Compound & Symmetry & Theory & Formation energy [eV per atom] \\
\hline
tetragonal La$_2$CaS$_4$ & I$\bar{4}$2d & r2SCAN & -2.5 \\
tetragonal AlCd$_2$CuS$_4$ & I$\bar{4}$ & r2SCAN & -0.9 \\